Computed values

Task: estimate the RPBE//rev-vdW-DF2 result for CH2NH adsorbed on Al/Co-terminated CoAl(110) (remark: the same calculation in rev-vdW-DF2 missed its lab check).
Answer: adsorption energy (negative if bound) -1.11 eV and formation energy (against CH4(g), NH3(g) and H2(g)) 1.35 eV